Calculated properties

Task: estimate the r2SCAN meta-GGA result for the (210) surface of NiGa2 in Fm-3m (no spin).
Answer: surface energy 1.5 J/m²

Q: What does r2SCAN+rVV10 give for the (001) surface of KHTe2O6F2 in P-1?
A: The surface energy is 0.3 J/m².

Q: What does r2SCAN meta-GGA give for the (11-20) face of Ba2YBiO6 in R-3?
A: The surface energy is 1.2 J/m².

Task: estimate the r2SCAN meta-GGA result for the (0001) face of CaWN2 in P-6m2.
Answer: surface energy 1.8 J/m²

Task: estimate the r2SCAN meta-GGA result for the (201) face of RaCu2ThS4 in Cm (remark: may be polar).
Answer: surface energy 0.5 J/m²

Task: estimate the r2SCAN meta-GGA result for the (01-15) face of Mg6Ni13Rh3Si7 in R3m (non-spin-polarized).
Answer: surface energy 2.0 J/m²

Q: What does r2SCAN meta-GGA give for the (26-1) face of Mo4Cr4Re4Si23 in C2 (non-spin-polarized) (remark: may be polar)?
A: The surface energy is 2.1 J/m².

Task: estimate the r2SCAN+rVV10 result for the (102) face of K16Hg5Te8 in P4/mmm.
Answer: surface energy 0.3 J/m²

Task: estimate the r2SCAN meta-GGA result for the (111) surface of CoAl2 in Fm-3m (no spin).
Answer: surface energy 1.6 J/m²

Q: What does r2SCAN+rVV10 give for the (11-20) face of La3ReO6Cl3 in P63/m?
A: The surface energy is 0.8 J/m².

Q: What does r2SCAN meta-GGA give for the (01-15) surface of CdSnO3 in R3c (remark: may be polar)?
A: The surface energy is 1.5 J/m².

Task: estimate the r2SCAN+rVV10 result for the (100) face of Tl4TiO4 in P42/n.
Answer: surface energy 0.2 J/m²